Simulation summary

formula & space group & theory & result \\
\hline
monoclinic NSSn & No. 14 & r²SCAN+rVV10 shifted to the HSE06 gap & refractive index at 589 nm normal to the bc plane 2.49; refractive index at 589 nm for light polarized along b 4.04; refractive index nc at 589 nm 4.40 \\
monoclinic BaF8InNa2 & No. 10 & r2SCAN & mean atomic volume 16.1 Å³/atom \\